Compound & System & Functional & Remark & Zero-phonon line for hole capture in charge state -1 [eV] \\
\hline
α-molybdenum ditelluride & Co-on-Mo substitution (Co$_\text{Mo}$) & r2SCAN+rVV10 with HSE06 band edges & this method missed its lab check on levels & 0.81 \\